formula	space group	functional	result
Ba4FeO5	Cmcm	r2SCAN+U	net magnetic moment 0.0 μB/atom
Ra2MgMoO6	R-3m	r2SCAN+rVV10	density 7.79 g/cm³; energy above competing phases 20 meV/atom; cohesive energy 5.67 eV/atom
Sc2In3	P4/m	DFT (r2SCAN)	density 6.39 g/cm³; energy above competing phases 19 meV/atom; cohesive energy 3.53 eV/atom; states at Fermi level 0.66 per eV per atom
BaBOF3	P2_1	DFT (r2SCAN)	density 4.76 g/cm³; energy above competing phases -22 meV/atom; cohesive energy 5.85 eV/atom